DFT results

bare TiN(100), H2 adsorbed on a full inhibitor layer of butyltrihydroxysilane (bound by Si(nBu)(OH)3 → SiC4H11O3* + ½ H2; 5.6 per nm²), 1.78 nm² cell; transition-state theory on r2SCAN+rVV10 (remark: this method missed its lab check on layers' densities and losses); log10(A_des / s⁻¹) for molecular desorption at 250 °C: 11.5; log10[k_des,mol (s⁻¹)] at 150 °C: 12.2; log10[k_des,mol (s⁻¹)] at 250 °C: 12.1; log10[k_des,mol (s⁻¹)] at 350 °C: 12.0; log10[k_des,mol (s⁻¹)] at 450 °C: 11.9
OH-terminated amorphous Ta2O5 (4.7 OH nm⁻²), MoCl5 adsorbed on a full inhibitor layer of acetylacetone (enol) (bound by Hacac + OH* → C5H7O2* + H2O; 3.1 per nm²), in-plane cell area 1.27 nm²; transition-state theory on r2SCAN+rVV10 (remark: not checked against measurements; one patch of a glass that a learned potential made; the slab has a lower form; with estimated vibrations); log10(A_des / s⁻¹) for molecular desorption at 400 °C: 17.4; log10[k_des,mol (s⁻¹)] at 550 °C: 11.5